Computed values

Formula; Case; Functional; Remark; Stretching constant k(H–Si) for the nearest Si among atoms neighboring H or its starting site [eV/Å²]; k_stretch(H–Si) for the 2nd nearest Si neighbouring H or its starting site [eV/Å²]; H–Si bond-stretching force constant (3rd closest Si atom among the neighbours of H and of its original site) [eV/Å²]; Stretching constant k(H–C) for the nearest C among atoms neighboring H or its starting site [eV/Å²]; H–Si stretching force constant for the 4th nearest Si among the neighbors of H and of its initial site [eV/Å²]
4H-SiC; hydrogen on the carbon site, 4H polytype, quasi-cubic (k) C site, charge -1, H relaxed off the site; HSE06; "from a small supercell, whose images affect the defect strongly; rough, as an atom is too loosely held to be harmonic"; 9.8; 1.8; 1.0; 2.4; 0.7